{"compound": "Be2Cd2STe3", "space_group": "Pmm2", "method": "GLLB-SC", "m_h* (harmonic average over directions) [m0]": 0.326}
{"compound": "CsLuRuH6", "space_group": "F-43m", "method": "r2SCAN+D3(BJ)-ATM", "m_h* (harmonic average over directions) [m0]": 3.003}